First-principles data

Compound; System; Method; Mean Si-F nearest-neighbour distance for bonds between added atoms and the substrate [Å]
F/NiSi(010), MnP-type substrate, one adsorbed F atom per cell; surface cell area 114 Å²; r2SCAN meta-GGA; 1.61